DFT results

With evGW0@r²SCAN, we obtain for Cd2InAl3O8 in R-3m (on the lattice of Zn2InAl3O8) a calculated E_g of 4.59 eV. Calculations on KTlTe2 in I4/mcm with DFT-PBEsol yield a formation energy from the elements of -0.50 eV atom⁻¹. With r²SCAN+D3(BJ), we obtain for NaAlP2S6 in C2 a directional harmonic mean hole mass ⟨1/m_h*⟩⁻¹ of 1.360 mₑ and a highest Γ-point phonon frequency of the simulation cell of 572.3 cm^-1. Calculations on TaNb2Au6 in R-3m (under 2 GPa) with DFT-r2SCAN yield a near-Fermi-level density of states (DOS, window half-width ≈ 0.2 eV) of 0.271 states/eV per atom.